Formula	Space group	Case	Theory	Remark	Surface energy γ [J m⁻²]
Cs2TiS3(1 1 2)	Cmcm, No. 63	-	r2SCAN+rVV10	-	0.33
LaMgPd(21-30)	P-62m, No. 189	-	DFT (PBEsol)	-	1.05
Li2PdGa(3 3 1)	F-43m, No. 216	-	r2SCAN meta-GGA	-	0.91
Rb2TaNiSe4	Fddd	(201) surface	r2SCAN meta-GGA	perhaps lowered by a distortion	0.17
Rb3Ge4(0 0 1)	Immm, No. 71	-	r2SCAN meta-GGA	-	0.16
CrI2Cl(0 0 1)	C2/m, No. 12	-	r2SCAN+rVV10	-	0.10
InSnBi(1 0 1)	Pnma, No. 62	-	r2SCAN+rVV10	-	0.41
ScZrP2(10-14)	R-3m, No. 166	-	r2SCAN meta-GGA	-	0.85
Ni8Zn(3 0 1)	I4/mmm, No. 139	-	r2SCAN meta-GGA	-	1.97
WRu2(1 1 4)	I41/amd, No. 141	-	r2SCAN meta-GGA	-	2.90
Mg2CdS3	Cmc21	(010) surface	r2SCAN meta-GGA	-	0.56
Ag2ZnSnTe3S(0 0 1)	Cm, No. 8	-	r2SCAN+rVV10	-	0.40
Ba15MgO4F24(0 1 0)	Cm, No. 8	-	r2SCAN meta-GGA	-	0.58
ZnInGeAs3(2 0 -1)	Cm, No. 8	-	r2SCAN meta-GGA	-	0.67
RuGa15Bi8P8(0 1 1)	C2, No. 5	-	r2SCAN+rVV10	-	0.73
Nb4NiGa(1 0 0)	P4/mcc, No. 124	no spin	r2SCAN meta-GGA	-	2.58